Calculated properties

LAK on r²SCAN geometries predicts that an O atom (bonded to 2 Ga and 1 Zn; 2.61 Å from the defect) at interstitial H (charge -1; as H on metal; nearest metals Zn at 1.8 Å, Zn at 2.0 Å, Ga at 2.0 Å, Ga at 2.8 Å and Zn at 3.1 Å) in a-InGaZnO<sub>4</sub> (cooling rate 3 K/ps) (remark: such values missed their lab check; a learned potential made the glass; usually not the lowest form at this charge) has a ¹⁷O quadrupolar coupling constant C_Q of -5.46 MHz.